Calculated properties

α-cristobalite SiO2(101) with 4.9 single silanols per nm², band of the symmetric C-H stretch of CH3 bonded to In (2 modes per cell) at the reacting site after the step O-H* + InMe3 → O-InMe2* + CH4, 1.6 nm² cell by DFT-PBEsol (remark: the product may have lower forms) -> mean length of the bonds involved in the stretch 1.100 angstrom
fluorinated α-Al₂O₃(0001) with 15.3×10¹⁴ F/cm², reaction AlH* + F* + H2(g) → AlH2* + HF(g) at a top Al atom (originally bonded to 3 O and 3 F), cell area 1.37 nm² by HSE06-D3(BJ)//r2SCAN+rVV10 (remark: not checked against measurements) -> reaction energy of ligand uptake 1.93 eV
ZrN [Fm3̄m, #225], Mg_Zr at the (111) CTB with a cation twin plane by RPBE on r2SCAN geometries (remark: not checked against measurements; the reference site may not be converged) -> segregation energy at the site closest to the fault plane (negative = bound) 0.829 eV, ΔE_seg (most favorable site near the fault, negative = segregation favored) -0.046 eV
gaseous ZnPh⁺, singlet, cation of: phenylzinc by ωB97X-D3(BJ) -> Zn–C interatomic distance (central atom to ligand) 1.940 angstrom